First-principles data

When adsorbed SiBr₂ on the Si termination of C49-TiSi₂(021) (indexed with a < c < b) is calculated with optB88-vdW//rev-vdW-DF2 (remark: the same calculation in rev-vdW-DF2 missed its lab check; some starts fell apart, so it may be short-lived), the surface binding energy of the adsorbate, E_b (negative if bound) is -2.13 eV and the E_form (ref. HBr(g), SiH₄(g), H₂(g)) is -2.40 eV.
When CH3CH(CH3)NCCH2 adsorbed on Si-terminated CoSi2(111) is calculated with RPBE//rev-vdW-DF2 (remark: the same calculation in rev-vdW-DF2 missed its lab check), the surface binding energy of the adsorbate, E_b (negative if bound) is -1.19 eV and the E_form (ref. CH₄(g), NH₃(g), H₂(g)) is 5.59 eV.
We ran HSE06-D3//r2SCAN+rVV10 on a substrate-free MoS₂ monolayer with sulfur vacancies on 1/16 of its top-face S sites and adsorbed PH₃ (adsorbed without dissociation, 0.72/nm²) (remark: not checked against measurements) and found that its adsorption energy, negative when adsorption is favourable is -0.38 eV.
We ran r2SCAN+rVV10 on AlCl₃/a-Si₃N₄ (4.3 NH₂ nm⁻², 4.3 NH nm⁻²) (adsorbed without dissociation, 0.86/nm²) (remark: not checked against measurements; one small patch, and a learned potential made the glass; counts from the monomer, though the vapour can be largely dimers; the surface is metastable, as it has a lower form) and found that its adsorption energy, negative when adsorption is favourable is -2.53 eV.
We ran vdW-DF2 on aniline adsorbed on θ-TaN(0001), with a full layer of NH in the places of the next N (coverage 1.12 per nm², intact) (remark: not checked against measurements; an idealized termination) and found that its adsorption energy, negative when adsorption is favourable is -0.51 eV.
We ran rev-vdW-DF2//r2SCAN+rVV10 on HfI₄ on clean α-MoO₃(010) (adsorbed without dissociation, 0.77/nm²) (remark: not checked against measurements; the gap nearly closes, so it's sensitive to the cell and method; at best metastable, as a reacted form is lower in r2SCAN+rVV10) and found that its adsorption energy, negative when adsorption is favourable is -0.44 eV.
When BCl3 adsorbed on amorphous Al2O3 with 7.2 OH per nm² (coverage 0.90 per nm², intact) is calculated with RPA+rSE@PBEsol//r2SCAN+rVV10 (remark: not checked against measurements; one small patch, and a learned potential made the glass; the surface is metastable, as it has a lower form; a bond of the surface opens), the adsorption energy, negative when adsorption is favourable is -1.75 eV.
When chlorotrimethylsilane on the clean Ru(0001) surface (adsorbed without dissociation, 0.99/nm²) is calculated with r2SCAN+rVV10 (remark: this method missed its lab check; at best metastable, as a reacted form is lower in r2SCAN+rVV10), the adsorption energy, negative when adsorption is favourable is -0.87 eV.
We ran CCSD(T)-corrected RPA+rSE//r2SCAN+rVV10 on AlCl₃ on the fully Si–F terminated Si(111) surface (adsorbed without dissociation, 0.87/nm²) (remark: not checked against measurements; an idealized termination; counts from the monomer, though the vapour can be largely dimers) and found that its adsorption energy, negative when adsorption is favourable is -0.56 eV.
When adsorbed BCl₃ on Mo(321) with preadsorbed B at 23.4 atoms/nm² (1.11 nm² surface supercell) is calculated with optB88-vdW//rev-vdW-DF2 (remark: the same calculation in rev-vdW-DF2 missed its lab check on clean surfaces; the surface itself rearranges; the layer rearranges into a lower form than its reference; an adsorbed state may be short-lived; the layer has a lower arrangement that the search missed), the surface binding energy of the adsorbate, E_b (negative if bound) is -0.80 eV and the adsorption energy penalty vs. the clean surface (positive = weaker binding) is 1.53 eV.
We ran HSE06-D3//r2SCAN+rVV10 on HCl/fluorinated m-ZrO₂(-111) (18.0 F nm⁻²) (adsorbed without dissociation, 0.75/nm²) (remark: not checked against measurements; the surface is metastable, as it has a lower form; a bond of the surface opens) and found that its adsorption energy, negative when adsorption is favourable is -0.45 eV.
When HI adsorbed on Ni-terminated δ-Ni₂Si(100) (axes b < a < c) is calculated with optB88-vdW//rev-vdW-DF2 (remark: the same calculation in rev-vdW-DF2 missed its lab check), the surface binding energy of the adsorbate, E_b (negative if bound) is -0.77 eV.
When SiCl4 adsorbed on fluorinated MgO(111), with 13.1 bridging F per nm² (coverage 1.09 per nm², intact) is calculated with HSE06-D3//r2SCAN+rVV10 (remark: not checked against measurements), the adsorption energy, negative when adsorption is favourable is -0.55 eV.
When SiH2Cl2 adsorbed on α-cristobalite SiO2(101) with 2.4 OSiMe3 and 2.4 OH per nm² (coverage 0.61 per nm², intact) is calculated with CCSD(T)-corrected RPA+rSE//r2SCAN+rVV10 (remark: not checked against measurements; distant slab atoms move, so it may depend on the cell's size; one of several forms of this termination), the adsorption energy, negative when adsorption is favourable is -0.43 eV.
We ran r2SCAN+rVV10 on Si2Cl6 adsorbed on bare Cu(111) (coverage 1.14 per nm², intact) (remark: this method missed its lab check; at best metastable, as a reacted form is lower in r2SCAN+rVV10) and found that its adsorption energy, negative when adsorption is favourable is -0.67 eV.
We ran ωB97M-V//r2SCAN+rVV10 on O/rutile-GeO₂(110) (clean surface) (0.93/nm² coverage) (remark: not checked against measurements; depends on the slab's thickness) and found that its adsorption energy, negative when adsorption is favourable is -1.56 eV and its adsorption energy with respect to 1/2 O₂(g) is 1.11 eV.
We ran rev-vdW-DF2//r2SCAN+rVV10 on Hf(OMe)4 adsorbed on bare monoclinic WO3(001) (adsorbed without dissociation, 0.92/nm²) (remark: not checked against measurements; partly dissociated, with a bond stretched by over 18%; counts from the monomer, though the vapour can be largely dimers) and found that its adsorption energy, negative when adsorption is favourable is -2.00 eV.
When H2O adsorbed on fluorinated bixbyite Y2O3(111), with 3.1 bridging F per nm² (coverage 0.52 per nm², intact) is calculated with RPA+rSE@PBEsol//r2SCAN+rVV10 (remark: not checked against measurements), the adsorption energy, negative when adsorption is favourable is -1.04 eV.
When IrF₆ on NH/Ir(111) at a precoverage of 3.9 NH/nm² (1.03 nm² surface supercell) is calculated with r2SCAN+rVV10//rev-vdW-DF2 (remark: the same calculation in rev-vdW-DF2 missed its lab check on clean surfaces; the layer has a lower arrangement that the search missed; the search may have missed a lower arrangement of the layer), the surface binding energy of the adsorbate, E_b (negative if bound) is -3.61 eV and the adsorption energy penalty vs. the clean surface (positive = weaker binding) is -0.70 eV.
When RuO4 adsorbed on fluorinated wurtzite ZnO(10-10), with 11.9 F per nm² (coverage 0.75 per nm², intact) is calculated with r2SCAN+rVV10 (remark: not checked against measurements; the surface is metastable, as it has a lower form), the adsorption energy, negative when adsorption is favourable is -0.73 eV.
We ran r2SCAN+rVV10 on CH₄ on the fluorinated β-Ga₂O₃(010) surface carrying 2.9 terminal and 8.7 bridging F atoms per nm² (adsorbed without dissociation, 0.73/nm²) (remark: not checked against measurements; the surface is metastable, as it has a lower form) and found that its adsorption energy, negative when adsorption is favourable is -0.28 eV.
When atomic H adsorbed on GaAs(110), with one OH on each top Ga and one H on each top As (0.74/nm² coverage) is calculated with RPBE-D3//r2SCAN+rVV10 (remark: not checked against measurements; the surface is metastable, as it has a lower form; at best metastable, as a reacted form is lower in r2SCAN+rVV10; a bond of the surface opens), the adsorption energy, negative when adsorption is favourable is -0.73 eV and the adsorption energy with respect to 1/2 H₂(g) is 1.56 eV.
We ran RPBE-D3//r2SCAN+rVV10 on PH₃ on chlorinated monoclinic HfO₂(-111) with 2.3 terminal and 6.9 bridging Cl per nm² (adsorbed without dissociation, 0.76/nm²) (remark: not checked against measurements) and found that its adsorption energy, negative when adsorption is favourable is -0.22 eV.
When ZrCp(NMe2)3 adsorbed on Ge(100)-(2×1), with one Cl on each dimer atom (adsorbed without dissociation, 0.78/nm²) is calculated with HSE06-D3//r2SCAN+rVV10 (remark: not checked against measurements; the gap nearly closes, so it's sensitive to the cell and method; at best metastable, as a reacted form is lower in r2SCAN+rVV10), the adsorption energy, negative when adsorption is favourable is -0.66 eV.
We ran RPBE//rev-vdW-DF2 on CH₃OH on CsCl-type RuSi(110) terminated by both Ru and Si (remark: the same calculation in rev-vdW-DF2 missed its lab check) and found that its surface binding energy of the adsorbate, E_b (negative if bound) is -0.02 eV and its E_form (ref. CH₄(g), H₂O(g), H₂(g)) is 1.26 eV.
When Al(C₂H₅)₃ adsorbed on the CH₂CHCH₂-precovered (2.1 nm⁻²), Al/Ni-terminated NiAl(110) surface (0.94 nm² surface supercell) is calculated with rev-vdW-DF2 (remark: this method missed its lab check on clean surfaces), the surface binding energy of the adsorbate, E_b (negative if bound) is -1.08 eV and the adsorption energy penalty vs. the clean surface (positive = weaker binding) is 0.11 eV.
We ran rev-vdW-DF2 on thiophene adsorbed on bare Co(0001) (coverage 1.19 per nm², intact) (remark: the same calculation in r2SCAN+rVV10 missed its lab check; at best metastable, as a reacted form is lower in r2SCAN+rVV10) and found that its adsorption energy, negative when adsorption is favourable is -1.78 eV.
We ran rev-vdW-DF2//r2SCAN+rVV10 on RuO4 adsorbed on Si0.5Ge0.5(100)-(2×1), with one H on each dimer atom (coverage 0.82 per nm², intact) (remark: not checked against measurements; the gap nearly closes, so it's sensitive to the cell and method; one random arrangement of the alloy; at best metastable, as a reacted form is lower in r2SCAN+rVV10; a bond of the surface opens) and found that its adsorption energy, negative when adsorption is favourable is -2.86 eV.
When SiCl3OH adsorbed on Si-terminated tetragonal WSi2(112) is calculated with optB88-vdW//rev-vdW-DF2 (remark: the same calculation in rev-vdW-DF2 missed its lab check), the surface binding energy of the adsorbate, E_b (negative if bound) is -0.63 eV and the formation energy ΔE_f with respect to gaseous H₂O, SiH₄, HCl and H₂ is -4.02 eV.
When SiI4 adsorbed on Si-terminated PtSi(011) (axes b < a < c) is calculated with RPBE//rev-vdW-DF2 (remark: the same calculation in rev-vdW-DF2 missed its lab check; a pose with a barely broken bond is lower; some starts fell apart, so it may be short-lived), the surface binding energy of the adsorbate, E_b (negative if bound) is 0.30 eV and the E_form (ref. HI(g), SiH₄(g), H₂(g)) is -2.02 eV.
When Al(acac)I2(ads) on RhAl(110) terminated by a mixed Al/Rh layer (acac: acetylacetonate) is calculated with r2SCAN+rVV10//rev-vdW-DF2 (remark: the same calculation in rev-vdW-DF2 missed its lab check; an adsorbate has partly split; some starts fell apart, so it may be short-lived), the surface binding energy of the adsorbate, E_b (negative if bound) is -3.46 eV and the formation energy relative to Al(s), CH₄(g), H₂O(g), HI(g) and H₂(g) is -1.59 eV.
We ran ωB97M-V//r2SCAN+rVV10 on H2S adsorbed on amorphous InGaZnO4 with 6.9 OH per nm² (coverage 0.86 per nm², intact) (remark: not checked against measurements; one small patch, and a learned potential made the glass; the surface is metastable, as it has a lower form; at best metastable, as a reacted form is lower in r2SCAN+rVV10) and found that its adsorption energy, negative when adsorption is favourable is -0.50 eV.